Calculated properties

Task: estimate the PBEsol result for polar orthorhombic (Pca21) ZrO2 with Si on 6.25% of the cation sites (stress-free, one quasi-random Zr30Si2O64 cell, single domain, axis 1 the long one and 3 along the polarization as counted from fluorite) (remark: not checked against measurements; uncertain, as one strain is very soft).
Answer: piezoelectric strain coefficient d33 -2.6 pm/V, piezoelectric strain coefficient d31 -4.1 pm/V, piezoelectric strain coefficient d32 -2.4 pm/V, piezoelectric strain coefficient d15 -9.4 pm/V and piezoelectric strain coefficient d24 12.2 pm/V

Q: What does HSE06 give for polar orthorhombic HfO2 (space group 29) with a cation-site Ti fraction of 9.38% (stress-free, one quasi-random Hf29Ti3O64 cell, single domain, axis 1 the long one and 3 along the polarization as counted from fluorite) (remark: not checked against measurements)?
A: The piezoelectric strain coefficient d33 is -2.5 pm/V, the piezoelectric strain coefficient d31 is -11.6 pm/V, the piezoelectric strain coefficient d32 is -1.4 pm/V, the piezoelectric strain coefficient d15 is -9.8 pm/V, the piezoelectric strain coefficient d24 is 5.2 pm/V and the d33,f of a substrate-clamped film along the c axis is -4.71 pm/V.

Task: estimate the r2SCAN+rVV10 result for wurtzite-type AlN with gadolinium substituted on 8.33% of the cation sites (stress-free, one quasi-random Al44Gd4N48 cell, single domain) (remark: this method missed its lab check).
Answer: piezoelectric strain coefficient d33 6.8 pm/V, piezoelectric strain coefficient d31 -2.9 pm/V, piezoelectric strain coefficient d15 -3.3 pm/V and d33,f of a substrate-clamped film along the c axis 4.82 pm/V

Task: estimate the PBEsol result for (Sr, Hf)-codoped w-GaN with Sr on 12.5% and Hf on 12.5% of cation sites (stress-free, one quasi-random Ga36Sr6Hf6N48 cell, single domain) (remark: the same calculation in r2SCAN+rVV10 missed its lab check).
Answer: piezoelectric strain coefficient d33 6.3 pm/V, piezoelectric strain coefficient d31 -3.0 pm/V, piezoelectric strain coefficient d15 -4.6 pm/V and d33,f of a substrate-clamped film along the c axis 3.87 pm/V

Task: estimate the r2SCAN+rVV10 result for wurtzite-type Al0.75Sc0.25N containing Hf at 18.8% of cation sites and charge-balancing cation vacancies at 6.25% of cation sites (stress-free, one quasi-random Al24Sc12Hf9N48 cell, single domain) (remark: this method missed its lab check).
Answer: piezoelectric strain coefficient d33 62.4 pm/V, piezoelectric strain coefficient d31 -20.6 pm/V, piezoelectric strain coefficient d15 -0.2 pm/V and d33,f of a substrate-clamped film along the c axis 27.21 pm/V

Task: estimate the HSE06 result for polar orthorhombic (Pca21) ZrO2 with Nb on 3.12% of the cation sites and N on 1.56% of the anion sites (stress-free, one quasi-random Zr31NbO63N cell, single domain, axis 1 the long one and 3 along the polarization as counted from fluorite) (remark: not checked against measurements).
Answer: piezoelectric strain coefficient d33 -1.5 pm/V, piezoelectric strain coefficient d31 -5.2 pm/V, piezoelectric strain coefficient d32 -2.7 pm/V, piezoelectric strain coefficient d15 -4.6 pm/V, piezoelectric strain coefficient d24 7.8 pm/V and d33,f of a substrate-clamped film along the c axis -3.62 pm/V

Task: estimate the LDA result for wurtzite AlN alloyed with Sc at 16.7% of cation sites, where Sc-containing and Sc-free basal cation planes alternate (stress-free, Al40Sc8N48 cell, single domain).
Answer: piezoelectric strain coefficient d33 10.9 pm/V, piezoelectric strain coefficient d31 -4.3 pm/V, piezoelectric strain coefficient d15 -3.3 pm/V and d33,f of a substrate-clamped film along the c axis 7.01 pm/V

Task: estimate the r2SCAN result for wurtzite-type Al0.83Sc0.17N with gadolinium substituted on 4.17% of the cation sites (stress-free, one quasi-random Al38Sc8Gd2N48 cell, single domain) (remark: the same calculation in r2SCAN+rVV10 missed its lab check).
Answer: piezoelectric strain coefficient d33 10.2 pm/V, piezoelectric strain coefficient d31 -4.0 pm/V, piezoelectric strain coefficient d15 -3.1 pm/V and d33,f of a substrate-clamped film along the c axis 6.63 pm/V

Task: estimate the LDA result for polar orthorhombic ZrO2 (space group Pca2_1) with 3.12% of the cations replaced by Ba and 6.25% by Nb (stress-free, one quasi-random Zr29Nb2BaO64 cell, single domain, axis 1 the long one and 3 along the polarization as counted from fluorite) (remark: not checked against measurements).
Answer: piezoelectric strain coefficient d33 -4.0 pm/V, piezoelectric strain coefficient d31 -1.6 pm/V, piezoelectric strain coefficient d32 -2.9 pm/V, piezoelectric strain coefficient d15 -1.9 pm/V, piezoelectric strain coefficient d24 10.7 pm/V and d33,f of a substrate-clamped film along the c axis -5.66 pm/V

Task: estimate the PBEsol result for o-HfO2 (Pca2₁, polar) with 6.25% of O sites vacant and uncompensated (stress-free, Hf32O60 cell, single domain, axis 1 the long one and 3 along the polarization as counted from fluorite) (remark: not checked against measurements).
Answer: piezoelectric strain coefficient d33 -5.2 pm/V, piezoelectric strain coefficient d31 -1.3 pm/V, piezoelectric strain coefficient d32 -1.9 pm/V, piezoelectric strain coefficient d15 -1.3 pm/V, piezoelectric strain coefficient d24 8.4 pm/V and d33,f of a substrate-clamped film along the c axis -6.25 pm/V

Q: What does r2SCAN give for polar orthorhombic (Pca21) ZrO2 with La on 6.25% of the cation sites, Y on 6.25% of the cation sites and compensating vacancies on 3.12% of the O sites (stress-free, one quasi-random Zr28La2Y2O62 cell, single domain, axis 1 the long one and 3 along the polarization as counted from fluorite) (remark: not checked against measurements; the polar phase is strongly distorted; functionals disagree widely)?
A: The piezoelectric strain coefficient d33 is 0.2 pm/V and the d33,f of a substrate-clamped film along the c axis is -0.25 pm/V.

Task: estimate the HSE06 result for (Ga, La)-codoped w-AlN with Ga on 16.7% and La on 16.7% of cation sites (stress-free, one quasi-random Al32Ga8La8N48 cell, single domain) (remark: the same calculation in r2SCAN+rVV10 missed its lab check).
Answer: piezoelectric strain coefficient d33 5.5 pm/V, piezoelectric strain coefficient d31 -2.7 pm/V, piezoelectric strain coefficient d15 -6.4 pm/V and d33,f of a substrate-clamped film along the c axis 3.75 pm/V

Q: What does LDA give for Cd-doped polar orthorhombic Hf0.5Zr0.5O2 (Pca2₁) with Cd on 6.25% of cation sites and charge-compensating vacancies on 3.12% of O sites (stress-free, one quasi-random Hf15Zr15Cd2O62 cell, single domain, axis 1 the long one and 3 along the polarization as counted from fluorite) (remark: not checked against measurements)?
A: The piezoelectric strain coefficient d33 is -2.5 pm/V, the piezoelectric strain coefficient d31 is 0.4 pm/V, the piezoelectric strain coefficient d32 is -3.1 pm/V, the piezoelectric strain coefficient d15 is -0.1 pm/V, the piezoelectric strain coefficient d24 is 8.2 pm/V and the d33,f of a substrate-clamped film along the c axis is -3.49 pm/V.

Task: estimate the r2SCAN+rVV10 result for wurtzite AlN with In on 12.5% of the cation sites and La on 12.5% of the cation sites (stress-free, one quasi-random Al36In6La6N48 cell, single domain) (remark: this method missed its lab check).
Answer: piezoelectric strain coefficient d33 7.8 pm/V, piezoelectric strain coefficient d31 -3.5 pm/V, piezoelectric strain coefficient d15 -6.6 pm/V and d33,f of a substrate-clamped film along the c axis 5.32 pm/V

Q: What does r2SCAN+rVV10 give for wurtzite Al0.75Sc0.25N with Gd on 16.7% of the cation sites (stress-free, one quasi-random Al28Sc12Gd8N48 cell, single domain) (remark: this method missed its lab check)?
A: The piezoelectric strain coefficient d33 is 22.7 pm/V, the piezoelectric strain coefficient d31 is -9.0 pm/V, the piezoelectric strain coefficient d15 is -4.0 pm/V and the d33,f of a substrate-clamped film along the c axis is 11.52 pm/V.

Task: estimate the PBEsol result for polar orthorhombic Hf0.5Zr0.5O2 (space group Pca2_1) with 12.5% of the cations replaced by In and 12.5% by Ta (stress-free, one quasi-random Hf12Zr12In4Ta4O64 cell, single domain, axis 1 the long one and 3 along the polarization as counted from fluorite) (remark: not checked against measurements).
Answer: piezoelectric strain coefficient d33 -2.5 pm/V, piezoelectric strain coefficient d31 -5.7 pm/V, piezoelectric strain coefficient d32 -1.6 pm/V, piezoelectric strain coefficient d15 -4.3 pm/V, piezoelectric strain coefficient d24 8.1 pm/V and d33,f of a substrate-clamped film along the c axis -4.55 pm/V

Task: estimate the HSE06 result for ZrO2 (polar orthorhombic, No. 29) doped with Ta on 12.5% of cation sites and N on 6.25% of anion sites (stress-free, one quasi-random Zr28Ta4O60N4 cell, single domain, axis 1 the long one and 3 along the polarization as counted from fluorite) (remark: not checked against measurements).
Answer: piezoelectric strain coefficient d33 -1.0 pm/V, piezoelectric strain coefficient d31 -5.8 pm/V, piezoelectric strain coefficient d32 -2.5 pm/V, piezoelectric strain coefficient d15 -5.2 pm/V, piezoelectric strain coefficient d24 8.0 pm/V and d33,f of a substrate-clamped film along the c axis -3.17 pm/V

Q: What does r2SCAN+rVV10 give for wurtzite Al0.75Sc0.25N with Zn on 8.33% of the cation sites and O on 8.33% of the anion sites (stress-free, one quasi-random Al32Sc12Zn4N44O4 cell, single domain) (remark: this method missed its lab check)?
A: The piezoelectric strain coefficient d33 is 16.8 pm/V, the piezoelectric strain coefficient d31 is -6.2 pm/V, the piezoelectric strain coefficient d15 is -2.9 pm/V and the d33,f of a substrate-clamped film along the c axis is 10.03 pm/V.

Q: What does PBEsol give for polar orthorhombic (Pca21) Hf0.5Zr0.5O2 with Al on 3.12% of the cation sites, Y on 3.12% of the cation sites and compensating vacancies on 1.56% of the O sites (stress-free, one quasi-random Hf15Zr15AlYO63 cell, single domain, axis 1 the long one and 3 along the polarization as counted from fluorite) (remark: not checked against measurements)?
A: The piezoelectric strain coefficient d33 is -2.2 pm/V, the piezoelectric strain coefficient d31 is -3.0 pm/V, the piezoelectric strain coefficient d32 is -2.2 pm/V, the piezoelectric strain coefficient d15 is -2.5 pm/V, the piezoelectric strain coefficient d24 is 10.4 pm/V and the d33,f of a substrate-clamped film along the c axis is -3.86 pm/V.

Q: What does PBEsol give for wurtzite GaN with Sr on 4.17% of the cation sites and Si on 4.17% of the cation sites (stress-free, one quasi-random Ga44Sr2Si2N48 cell, single domain) (remark: the same calculation in r2SCAN+rVV10 missed its lab check)?
A: The piezoelectric strain coefficient d33 is 2.9 pm/V, the piezoelectric strain coefficient d31 is -1.5 pm/V, the piezoelectric strain coefficient d15 is -3.8 pm/V and the d33,f of a substrate-clamped film along the c axis is 2.09 pm/V.

Q: What does r2SCAN give for polar orthorhombic HfO2 (space group Pca2_1) with 12.5% of the cations replaced by Y and 12.5% by Ta (stress-free, one quasi-random Hf24Y4Ta4O64 cell, single domain, axis 1 the long one and 3 along the polarization as counted from fluorite) (remark: not checked against measurements)?
A: The piezoelectric strain coefficient d33 is -2.0 pm/V, the piezoelectric strain coefficient d31 is -5.5 pm/V, the piezoelectric strain coefficient d32 is -1.6 pm/V, the piezoelectric strain coefficient d15 is -4.2 pm/V, the piezoelectric strain coefficient d24 is 7.6 pm/V and the d33,f of a substrate-clamped film along the c axis is -3.85 pm/V.

Q: What does HSE06 give for polar orthorhombic Hf0.5Zr0.5O2 (space group Pca2_1) with 3.12% of the cations replaced by Sc and 3.12% by P (stress-free, one quasi-random Hf15Zr15ScPO64 cell, single domain, axis 1 the long one and 3 along the polarization as counted from fluorite) (remark: not checked against measurements)?
A: The piezoelectric strain coefficient d33 is -1.2 pm/V, the piezoelectric strain coefficient d31 is -5.5 pm/V, the piezoelectric strain coefficient d32 is -2.2 pm/V, the piezoelectric strain coefficient d15 is -4.2 pm/V, the piezoelectric strain coefficient d24 is 6.3 pm/V and the d33,f of a substrate-clamped film along the c axis is -3.42 pm/V.

Q: What does LDA give for (Be, Ti)-codoped w-AlN with Be on 25% and Ti on 25% of cation sites (stress-free, one quasi-random Al24Be12Ti12N48 cell, single domain) (remark: the same calculation in r2SCAN+rVV10 missed its lab check; linear only in small strains)?
A: The piezoelectric strain coefficient d33 is 33.2 pm/V, the piezoelectric strain coefficient d31 is -10.5 pm/V, the piezoelectric strain coefficient d15 is -0.6 pm/V and the d33,f of a substrate-clamped film along the c axis is 18.34 pm/V.

Q: What does PBEsol give for wurtzite ZnO with Na on 4.17% of the cation sites and Y on 4.17% of the cation sites (stress-free, one quasi-random Zn44Na2Y2O48 cell, single domain) (remark: the same calculation in r2SCAN+rVV10 missed its lab check)?
A: The piezoelectric strain coefficient d33 is 17.4 pm/V, the piezoelectric strain coefficient d31 is -8.1 pm/V, the piezoelectric strain coefficient d15 is -13.9 pm/V and the d33,f of a substrate-clamped film along the c axis is 8.06 pm/V.